DFT results

orthorhombic GaAlSbAs (I2_12_12_1, no. 24) / optB88-vdW / formation energy: -0.3 eV per atom
NiCu, (001) film, about 8 Å thick ({311} on the underlying cubic axes) / LDA / density of states within about 0.2 eV of the Fermi level: 1.228 states/eV per atom
cubic WAu3 (Fm-3m, no. 225) / WC / calculated band gap: 0.0 eV
trigonal ScGe2SbSe5 (P3m1, no. 156), 2D form, 1 layer / r2SCAN (remark: doubtful) / electron affinity: 4.1 eV
hexagonal CrMoN2 (P6_3/mmc, no. 194) / PET-OMat-S (machine-learned potential) / bulk modulus: 345 GPa
rhombohedral aluminum oxide (Al2O3) (R3m, no. 160), (11-20)-oriented surface, 6.0 Å film / HSE06@PBE / calculated smallest direct gap: 5.841 eV; vs lab value: bulk Al2O3 (α (sapphire), R-3c): band gap = 8.8 eV
monoclinic HfZrTa2Te8 (P2/m, no. 10) / PBE+D3(BJ) / density of states within about 0.4 eV of the Fermi level: 0.478 states/eV per atom
trigonal TaNbN (P3m1, no. 156), (11-20)-oriented surface, 4.6 Å film / PW91 / calculated band gap: 0.0 eV